Simulation summary

compound & symmetry & system & experiment & theory & remark & result \\
\hline
CaTiN$_{2}$ & Pmmn & - & - & PET-OMat-S (machine-learned potential) & - & VRH shear modulus G 48.95 GPa; Young's modulus (Voigt–Reuss–Hill average) 129.3 GPa; Poisson's ratio (Hill) 0.321; speed of sound (longitudinal, polycrystalline) 7.253 km/s; S-wave velocity of the polycrystalline material 3.723 km/s; Θ$_{D}$ (elastic) 519.7 K \\
SrCaBi$_{6}$ & Cmmm & ordered variant in Cmmm & - & MACE-MPA-0 (machine-learned potential) & - & VRH shear modulus G 9.97 GPa; Young's modulus (Voigt–Reuss–Hill average) 27.77 GPa; highest Γ-point phonon frequency of the simulation cell 124.4 1/cm; energy relative to the ordered P4/mmm structure 0.261 meV/atom; Poisson's ratio (Hill) 0.393; speed of sound (longitudinal, polycrystalline) 2.522 km/s \\
La$_{2}$CoCuSi$_{4}$ & Amm2 & - & - & MACE-MPA-0 (machine-learned potential) & - & VRH shear modulus G 54.59 GPa; Young's modulus (Voigt–Reuss–Hill average) 136.5 GPa; Poisson's ratio (Hill) 0.251; speed of sound (longitudinal, polycrystalline) 5.319 km/s; S-wave velocity of the polycrystalline material 3.069 km/s; Θ$_{D}$ (elastic) 384.5 K \\
Ru$_{3}$Zn & Imm2 & - & - & MACE-MPA-0 (machine-learned potential) & - & VRH shear modulus G 80.49 GPa; Young's modulus (Voigt–Reuss–Hill average) 214.2 GPa; Poisson's ratio (Hill) 0.330; speed of sound (longitudinal, polycrystalline) 5.386 km/s; S-wave velocity of the polycrystalline material 2.711 km/s; Θ$_{D}$ (elastic) 375.8 K \\
PdSi$_{2}$ & Pnnm & - & - & PET-MAD-S 1.6 (machine-learned potential) & - & VRH shear modulus G 48.27 GPa; Young's modulus (Voigt–Reuss–Hill average) 129.4 GPa; ΔE (vs. C2/m phase) -67.87 meV/atom; Poisson's ratio (Hill) 0.340; speed of sound (longitudinal, polycrystalline) 5.916 km/s; S-wave velocity of the polycrystalline material 2.911 km/s \\
InAu2Sb & P4/mmm & - & - & SevenNet-l3i5 (machine-learned potential) & - & VRH shear modulus G 10.16 GPa; Young's modulus (Voigt–Reuss–Hill average) 29.15 GPa; elastic tensor component C$_{11}$ 87.88 GPa; elastic tensor component C$_{12}$ 77.92 GPa; elastic tensor component C$_{13}$ 57.54 GPa; elastic tensor component C$_{33}$ 101.9 GPa \\
TaTi$_{3}$Al$_{8}$ & Cm & - & - & PET-OMat-S (machine-learned potential) & - & VRH shear modulus G 74.45 GPa; Young's modulus (Voigt–Reuss–Hill average) 182.8 GPa; Poisson's ratio (Hill) 0.228; speed of sound (longitudinal, polycrystalline) 6.718 km/s; S-wave velocity of the polycrystalline material 3.988 km/s; Θ$_{D}$ (elastic) 522.0 K \\
Na2HgSiSSe3 & Cm & - & - & MACE-MPA-0 (machine-learned potential) & - & VRH shear modulus G 8.81 GPa; Young's modulus (Voigt–Reuss–Hill average) 23.50 GPa; Poisson's ratio (Hill) 0.334; speed of sound (longitudinal, polycrystalline) 2.876 km/s; S-wave velocity of the polycrystalline material 1.437 km/s; Θ$_{D}$ (elastic) 161.1 K \\
Tl$_{2}$PbZn$_{2}$S$_{4}$ & C2/m & - & - & SevenNet-l3i5 (machine-learned potential) & - & VRH shear modulus G 9.97 GPa; Young's modulus (Voigt–Reuss–Hill average) 26.48 GPa; Poisson's ratio (Hill) 0.329; speed of sound (longitudinal, polycrystalline) 2.506 km/s; S-wave velocity of the polycrystalline material 1.266 km/s; Θ$_{D}$ (elastic) 142.7 K \\
Ba$_{3}$AlO$_{4}$F & I4/mcm & - & - & SevenNet-l3i5 (machine-learned potential) & - & VRH shear modulus G 35.33 GPa; Young's modulus (Voigt–Reuss–Hill average) 91.80 GPa; elastic tensor component C$_{11}$ 104.3 GPa; elastic tensor component C$_{12}$ 62.83 GPa; elastic tensor component C$_{13}$ 52.92 GPa; elastic tensor component C$_{33}$ 144.1 GPa \\
chalcopyrite CdGeAs$_{2}$ & - & - & shear modulus 28 GPa, Young's modulus 76 GPa, C11 98 GPa (single crystal), C12 59.6 GPa (tetragonal, single crystal, 298 K), C13 59.7 GPa (tetragonal, single crystal, 298 K), C33 86.6 GPa (single crystal) & r2SCAN & - & VRH shear modulus G 30.85 GPa; Young's modulus (Voigt–Reuss–Hill average) 79.25 GPa; elastic tensor component C$_{11}$ 92.31 GPa; elastic tensor component C$_{12}$ 45.99 GPa; elastic tensor component C$_{13}$ 48.63 GPa; elastic tensor component C$_{33}$ 81.16 GPa \\
Cd$_{4}$HgSe$_{5}$ & I4/mmm & - & - & PET-OMat-S (machine-learned potential) & - & VRH shear modulus G 26.71 GPa; Young's modulus (Voigt–Reuss–Hill average) 69.46 GPa; elastic tensor component C$_{11}$ 94.88 GPa; elastic tensor component C$_{12}$ 44.75 GPa; elastic tensor component C$_{13}$ 38.04 GPa; elastic tensor component C$_{33}$ 91.43 GPa \\
Sb$_{2}$SSe$_{2}$ & P-3m1 & - & - & rev-vdW-DF2 & - & VRH shear modulus G 16.67 GPa; Young's modulus (Voigt–Reuss–Hill average) 43.16 GPa; elastic tensor component C$_{11}$ 82.44 GPa; elastic tensor component C$_{12}$ 27.45 GPa; elastic tensor component C$_{13}$ 18.57 GPa; elastic tensor component C$_{33}$ 41.40 GPa \\
Ti$_{2}$IrGe$_{2}$ & P4/mbm & - & - & MACE-MPA-0 (machine-learned potential) & - & VRH shear modulus G 86.15 GPa; Young's modulus (Voigt–Reuss–Hill average) 223.2 GPa; elastic tensor component C$_{11}$ 294.7 GPa; elastic tensor component C$_{12}$ 137.6 GPa; elastic tensor component C$_{13}$ 137.2 GPa; elastic tensor component C$_{33}$ 231.9 GPa \\
SrIn$_{2}$As$_{2}$ & R-3m & - & - & SevenNet-l3i5 (machine-learned potential) & - & VRH shear modulus G 19.92 GPa; Young's modulus (Voigt–Reuss–Hill average) 51.14 GPa; elastic tensor component C$_{11}$ 72.48 GPa; elastic tensor component C$_{12}$ 24.78 GPa; elastic tensor component C$_{13}$ 22.57 GPa; elastic tensor component C$_{33}$ 69.40 GPa \\
Hg$_{2}$CdSeTe$_{2}$ & P3m1 & - & - & r2SCAN & - & VRH shear modulus G 13.63 GPa; Young's modulus (Voigt–Reuss–Hill average) 36.99 GPa; elastic tensor component C$_{11}$ 66.25 GPa; elastic tensor component C$_{12}$ 34.83 GPa; elastic tensor component C$_{13}$ 29.25 GPa; elastic tensor component C$_{33}$ 69.35 GPa \\
ZrSn2O6 & P-31m & - & - & MACE-MPA-0 (machine-learned potential) & - & VRH shear modulus G 88.86 GPa; Young's modulus (Voigt–Reuss–Hill average) 228.7 GPa; elastic tensor component C$_{11}$ 300.4 GPa; elastic tensor component C$_{12}$ 132.5 GPa; elastic tensor component C$_{13}$ 135.6 GPa; elastic tensor component C$_{33}$ 221.1 GPa \\
CaBePH & P3m1 & - & - & SevenNet-0 (machine-learned potential) & - & VRH shear modulus G 41.45 GPa; Young's modulus (Voigt–Reuss–Hill average) 103.8 GPa; elastic tensor component C$_{11}$ 148.2 GPa; elastic tensor component C$_{12}$ 54.37 GPa; elastic tensor component C$_{13}$ 34.31 GPa; elastic tensor component C$_{33}$ 103.3 GPa \\
TiCr$_{3}$C$_{2}$N$_{2}$ & C2/m & - & - & PET-OMat-S (machine-learned potential) & - & VRH shear modulus G 167.8 GPa; Young's modulus (Voigt–Reuss–Hill average) 413.9 GPa; Poisson's ratio (Hill) 0.234; speed of sound (longitudinal, polycrystalline) 8.938 km/s; S-wave velocity of the polycrystalline material 5.269 km/s; Θ$_{D}$ (elastic) 842.3 K \\
NbLi$_{7}$ & Fm-3m & - & - & PET-OMat-S (machine-learned potential) & doubtful: the cell is unstable against strain in DFT & VRH shear modulus G 10.10 GPa; Young's modulus (Voigt–Reuss–Hill average) 26.44 GPa; elastic tensor component C$_{11}$ 27.87 GPa; elastic tensor component C$_{12}$ 20.69 GPa; elastic tensor component C$_{44}$ 19.53 GPa; Poisson's ratio (Hill) 0.309 \\
MoAu$_{2}$ & P6/mmm & - & - & MACE-MPA-0 (machine-learned potential) & - & VRH shear modulus G 50.58 GPa; Young's modulus (Voigt–Reuss–Hill average) 138.6 GPa; elastic tensor component C$_{11}$ 228.0 GPa; elastic tensor component C$_{12}$ 145.4 GPa; elastic tensor component C$_{13}$ 116.1 GPa; elastic tensor component C$_{33}$ 429.2 GPa \\
V$_{2}$Fe$_{2}$PtNi$_{3}$ & I4mm & - & - & PET-OMat-S (machine-learned potential) & - & VRH shear modulus G 91.32 GPa; Young's modulus (Voigt–Reuss–Hill average) 235.8 GPa; elastic tensor component C$_{11}$ 236.8 GPa; elastic tensor component C$_{12}$ 159.8 GPa; elastic tensor component C$_{13}$ 143.8 GPa; elastic tensor component C$_{33}$ 336.5 GPa \\
Ti$_{2}$WP$_{2}$ & P4/mbm & lattice fixed to that of Ti$_{2}$WB$_{2}$ & - & PET-MAD-S 1.6 (machine-learned potential) & - & VRH shear modulus G 209.1 GPa; Young's modulus (Voigt–Reuss–Hill average) 539.0 GPa; elastic tensor component C$_{11}$ 723.2 GPa; elastic tensor component C$_{12}$ 343.3 GPa; elastic tensor component C$_{13}$ 293.6 GPa; elastic tensor component C$_{33}$ 561.2 GPa \\
V5Co & Cmmm & - & - & PET-OMat-S (machine-learned potential) & - & VRH shear modulus G 51.99 GPa; Young's modulus (Voigt–Reuss–Hill average) 142.9 GPa; Poisson's ratio (Hill) 0.374; speed of sound (longitudinal, polycrystalline) 6.173 km/s; S-wave velocity of the polycrystalline material 2.769 km/s; Θ$_{D}$ (elastic) 397.6 K \\
Ge3Se2Te & P2/m & - & - & PET-OMAD-S (machine-learned potential) & - & VRH shear modulus G 30.76 GPa; Young's modulus (Voigt–Reuss–Hill average) 78.92 GPa; Poisson's ratio (Hill) 0.283; speed of sound (longitudinal, polycrystalline) 4.090 km/s; S-wave velocity of the polycrystalline material 2.251 km/s; Θ$_{D}$ (elastic) 262.8 K \\
MgNb2O6 & P-31m & - & - & SevenNet-l3i5 (machine-learned potential) & - & VRH shear modulus G 55.19 GPa; Young's modulus (Voigt–Reuss–Hill average) 142.8 GPa; elastic tensor component C$_{11}$ 258.8 GPa; elastic tensor component C$_{12}$ 124.5 GPa; elastic tensor component C$_{13}$ 56.49 GPa; elastic tensor component C$_{33}$ 134.0 GPa \\
Sc2AgGa2 & P4/mbm & - & - & SevenNet-l3i5 (machine-learned potential) & - & VRH shear modulus G 29.21 GPa; Young's modulus (Voigt–Reuss–Hill average) 78.15 GPa; elastic tensor component C$_{11}$ 112.5 GPa; elastic tensor component C$_{12}$ 60.03 GPa; elastic tensor component C$_{13}$ 69.51 GPa; elastic tensor component C$_{33}$ 98.88 GPa \\
Pb$_{2}$TiSiO$_{6}$ & P4/mmm & - & - & MACE-MPA-0 (machine-learned potential) & - & VRH shear modulus G 95.03 GPa; Young's modulus (Voigt–Reuss–Hill average) 242.2 GPa; elastic tensor component C$_{11}$ 264.9 GPa; elastic tensor component C$_{12}$ 130.1 GPa; elastic tensor component C$_{13}$ 135.1 GPa; elastic tensor component C$_{33}$ 282.4 GPa \\
Cd$_{5}$Hg$_{3}$S$_{8}$ & P3m1 & - & - & PET-OMat-S+D3(BJ) (machine-learned potential) & - & VRH shear modulus G 15.53 GPa; Young's modulus (Voigt–Reuss–Hill average) 42.75 GPa; elastic tensor component C$_{11}$ 79.20 GPa; elastic tensor component C$_{12}$ 50.31 GPa; elastic tensor component C$_{13}$ 42.61 GPa; elastic tensor component C$_{33}$ 88.22 GPa \\
HgCd$_{2}$Te$_{3}$ & Imm2 & - & - & PET-OMAD-S (machine-learned potential) & - & VRH shear modulus G 11.78 GPa; Young's modulus (Voigt–Reuss–Hill average) 32.14 GPa; Poisson's ratio (Hill) 0.365; speed of sound (longitudinal, polycrystalline) 2.915 km/s; S-wave velocity of the polycrystalline material 1.345 km/s; Θ$_{D}$ (elastic) 138.8 K \\
Ga$_{4}$InAs$_{2}$Sb$_{3}$ & Imm2 & - & - & SevenNet-0+D3(BJ) (machine-learned potential) & - & VRH shear modulus G 15.72 GPa; Young's modulus (Voigt–Reuss–Hill average) 42.55 GPa; Poisson's ratio (Hill) 0.354; Vickers hardness H$_{V}$ from an empirical formula 2.373 GPa; speed of sound (longitudinal, polycrystalline) 3.548 km/s; S-wave velocity of the polycrystalline material 1.688 km/s \\
Rb$_{2}$K$_{2}$ZnP$_{2}$ & R-3m & - & - & PET-OMat-S (machine-learned potential) & - & VRH shear modulus G 7.34 GPa; Young's modulus (Voigt–Reuss–Hill average) 18.93 GPa; elastic tensor component C$_{11}$ 26.16 GPa; elastic tensor component C$_{12}$ 9.90 GPa; elastic tensor component C$_{13}$ 6.30 GPa; elastic tensor component C$_{33}$ 38.79 GPa \\